ωB97M-V//ωB97X-D3(BJ) predicts that the gas-phase dissociative ionization e⁻ + GaCpCl2 → GaCl2 + Cp⁺ + 2 e⁻ (remark: not checked against measurements) has a reaction threshold energy from thermochemistry at 0 K of 10.90 eV.
rev-vdW-DF2//r²SCAN+rVV10 predicts that the reaction O-H* + O-Ti(OiPr)3* → (O)2Ti(OiPr)2* + iPrOH (later ligand exchange; following O-H* + Ti(OiPr)4 → O-Ti(OiPr)3* + iPrOH; the grafted Ti is bonded to one O and one OH of the surface) on hydroxylated anatase TiO₂(001) (4.7 terminal OH nm⁻²) (in-plane supercell area 1.28 nm²) (remark: not checked against measurements) has a reaction energy with products at infinite separation of 1.32 eV, a reaction energy to separated products at the most favourable site found of 0.54 eV, an E_rxn, adsorbed final state, no desorption of 0.08 eV and an E_des (product) of 1.24 eV.
RPBE on rescaled r²SCAN geometries predicts that an additional Cl atom in a-Ti₃₇Al₂₇C₃₆ (in one cell, at the most stable site, with nearby atoms Al 2.34, Ti 2.58, Al 2.62, Al 2.69 Å away, without zero-point energy) (remark: not checked against measurements; a site's energy may be too low, if the glass itself settled; a most stable site has a host atom moved to another place, and a lower one may have been missed; a learned potential made the glass) has an energy of solution per solute atom at the most favorable site with respect to gas-phase Cl₂ of 0.01 eV.
ωB97M-V/SMD//B3LYP-D4 predicts that the aqueous cleavage of the Sc-N bond of Sc(OH)2(H2O)-NHSc(OH)2(H2O) (a cluster model of ScN) by H2O2 (keeping its O-O bond) (3 further explicit waters, etchant at 1 mol/L, a path on which the metal first binds the new group) (remark: this method missed its lab check; the metal has fewer neighbors than in many solids, so may react far more easily than its film; the metal may hold too few waters; ωB97M-V's barriers on metals are below measured ones; forms with a further bridge, which can be much lower, were left out) has a gas-phase ΔE_el part of the activation Gibbs energy at 25 °C of 60.3 kJ/mol, an implicit solvation term in ΔG‡ (25 °C) of -9.7 kJ/mol, a vibrational zero-point term in the activation Gibbs energy at T = 25 °C of 2.4 kJ/mol, a thermal enthalpy correction to ΔG‡ (excluding ZPE) at 25 °C of -4.3 kJ/mol and an entropic barrier −TΔS‡ at 25 °C of 9.8 kJ/mol.